{"compound": "monoclinic Ta2VTiHfC5", "space_group": "Pm, No. 6", "method": "DFT-r2SCAN", "electronic DOS in a window of about ±0.4 eV centered on the Fermi energy [states/eV per atom]": 0.311}
{"compound": "FeAl5", "space_group": "P-62m", "system": "spins alternating (0001) planes", "method": "DFT-r2SCAN", "electronic DOS in a window of about ±0.4 eV centered on the Fermi energy [states/eV per atom]": 0.444, "maximum atom-resolved spin moment [μB]": 1.745, "E − EFM (reference started ferromagnetic) [meV per Fe atom]": 7.77}
{"compound": "orthorhombic Ta-Mo-W-Rh compound Ta6MoW4Rh", "space_group": "Imm2, No. 44", "method": "r²SCAN+rVV10", "electronic DOS in a window of about ±0.4 eV centered on the Fermi energy [states/eV per atom]": 0.522}
{"compound": "orthorhombic CoMnSi", "space_group": "Pnma, No. 62", "system": "+3% biaxial strain in the (001) plane", "method": "DFT-PBEsol", "electronic DOS in a window of about ±0.4 eV centered on the Fermi energy [states/eV per atom]": 0.668, "spin polarization ratio near the Fermi energy [%]": -21.04, "maximum atom-resolved spin moment [μB]": 2.825, "energy difference ΔE with respect to the unstrained lattice [meV per atom]": 16.95, "mean in-plane stress σ∥ (positive = tensile) [GPa]": 7.649, "observed": "unstrained CoMnSi (TiNiSi type, Pnma): ordered moment 2.6 μB (for Mn)"}
{"compound": "HfTiNi2Cu2In2", "space_group": "P-4m2", "system": "P-4m2 order with 67% unlike pairs", "method": "DFT-r2SCAN", "electronic DOS in a window of about ±0.4 eV centered on the Fermi energy [states/eV per atom]": 0.741, "total energy with respect to the P-4m2 configuration with 100% unlike-atom pairs [meV per atom]": 172.8}
{"compound": "TaSn3SSe7", "space_group": "P3m1", "system": "+1% biaxial strain in the (0001) plane, other dimensions held", "method": "r²SCAN+D3(BJ)", "electronic DOS in a window of about ±0.4 eV centered on the Fermi energy [states/eV per atom]": 0.219, "energy difference ΔE with respect to the unstrained lattice [meV per atom]": 2.399, "mean in-plane stress σ∥ (positive = tensile) [GPa]": 1.471}
{"compound": "monoclinic titanium zirconium molybdenum selenide (Ti2ZrMoSe8)", "space_group": "C2/m, No. 12", "system": "+3% biaxial strain in the (100) plane", "method": "DFT (LDA)", "electronic DOS in a window of about ±0.4 eV centered on the Fermi energy [states/eV per atom]": 0.534, "spin polarization ratio near the Fermi energy [%]": 18.80, "maximum atom-resolved spin moment [μB]": 1.421}
{"compound": "monoclinic silver copper tin telluride (AgCuSnTe3)", "space_group": "P2_1/m, No. 11", "method": "DFT-PBEsol", "electronic DOS in a window of about ±0.4 eV centered on the Fermi energy [states/eV per atom]": 0.441}
{"compound": "tetragonal Y-Sc-Zr-Cu compound YScZr6Cu4", "space_group": "I4mm, No. 107", "method": "r²SCAN+D3(BJ)-ATM", "electronic DOS in a window of about ±0.4 eV centered on the Fermi energy [states/eV per atom]": 0.897}
{"compound": "monoclinic SnZnCu2S3Se", "space_group": "Cc, No. 9", "system": "+2% biaxial strain in the (001) plane", "method": "SG4", "electronic DOS in a window of about ±0.4 eV centered on the Fermi energy [states/eV per atom]": 0.308, "energy difference ΔE with respect to the unstrained lattice [meV per atom]": 4.876, "mean in-plane stress σ∥ (positive = tensile) [GPa]": 2.030}
{"compound": "orthorhombic Ni2Y7TeSe", "space_group": "Imm2, No. 44", "system": "+1% uniaxial strain along [001]", "method": "DFT-r2SCAN", "remark": "doubtful: the average over energy may be far from the value at the Fermi level itself, and can even change the other way", "electronic DOS in a window of about ±0.4 eV centered on the Fermi energy [states/eV per atom]": 0.830}
{"compound": "Mn2Pd3Ag4Au2", "space_group": "C2/m", "system": "no spin", "method": "DFT-HSE06", "remark": "doubtful: it relaxed to a cell whose proportions differ from the given one's by over 8%", "electronic DOS in a window of about ±0.4 eV centered on the Fermi energy [states/eV per atom]": 0.297, "ΔE vs. FM start [meV per Mn atom]": 4512}